[HSE06] 4H-carborundum, germanium-oxygen pair (Ge_Si–Oᵢ): net spin magnetic moment m_s at defect charge +1 = 1 μB, net spin magnetic moment m_s at defect charge 0 = 0 μB, net spin magnetic moment m_s at defect charge -2 = 0 μB
[r2SCAN] A-lanthanum(III) oxide, silicon-vacancy pair (Si_La–V_La) (remark: Si_La–v_La can rearrange into a lower defect): binding energy for (Si_La-V_La)⁻² formed from Si_La⁺¹ + V_La⁻³ (positive if bound) = 0.87 eV
[r2SCAN+rVV10] C4H14CdCl4N2 (P21/c), (011) surface, ending in Cl over Cd2Cl2 and, on the other side, ending in HCl over H: mean specific surface energy = 0.32 J/m², energy of occupied surface states above the valence band maximum = 0.52 eV, tensile surface stress averaged over both faces and all in-plane directions = 0.0 N/m
[r2SCAN+rVV10 with HSE06 band edges] In₂Se₂S (I4₁md), sulfur interstitial (Sᵢ): transition level (0/+2) above E_v = 0.08 eV, transition level (0/+2) below E_c = 2.27 eV, transition level (−2/0) above E_v = 1.81 eV, transition level (−2/0) below E_c = 0.54 eV
[r2SCAN+rVV10 with HSE06 band edges] C2H4CdN8O2 (P-1), O vacancy, site 2i at 0.15 0.42 0.7, in equilibrium with the phases into which the crystal would decompose: ΔE_f(q = +2) with the Fermi energy at the VBM = -1.95 eV, ΔE_f(q = +1) with the Fermi energy at the VBM = 0.36 eV, ΔE_f(q = 0) with the Fermi energy at the VBM = 1.32 eV
[r2SCAN] MnAu2 (I4/mmm), (101) surface, ending in half a plane of Au over Au and, on the other side, ending in half a plane of Au over Mn: mean specific surface energy = 1.40 J/m², tensile surface stress averaged over both faces and all in-plane directions = 0.9 N/m
[r2SCAN+rVV10] BeCd₄Se₅ (I4̄), (1 1 0) facet, half a layer of Se termination above Cd, from the bulk band edges: CBM depth below vacuum = 4.14 eV
[r2SCAN with HSE06 band edges] zinc tetraphosphide (P4₁2₁2), sulfur replacing phosphorus (S_P), site 8b, x/a = 0.01, y/b = 0.9, z/c = 0.13: full width at half maximum of the emission band at 300 K for hole capture at charge -1 = 0.33 eV
[PBE0] periclase (magnesia), fluorine-vacancy pair (F_O–V_O): triple donor level (+2/+3) above E_v = 2.54 eV, double donor level (+1/+2) above E_v = 3.67 eV
[r2SCAN+rVV10] BiSn₂Au (Cmcm): computed E_g (monolayer) = 0.00 eV
[r2SCAN] AgYSi (P6̄2m), neutral silicon-site vacancy (V_Si), 1a position, fractional coordinates 0, 0, 0, silicon-rich environment: unrelaxed defect formation energy = 1.73 eV, change in net magnetic moment = 0.0 μB
[HSE06] Cu₁.₅Ag₁.₅AsS₄ (Pmn2₁), random alloy: computed band gap = 1.13 eV